Computed values

[DFT (LDA)] Bi2SbAsSeTe5 [Pm] (remark: doubtful: it includes the strain energy of another functional's geometry): enthalpy of mixing ΔH_mix from the P2/m end members Bi2Sb2SeTe5 and Bi2As2SeTe5 = -1.093 meV/atom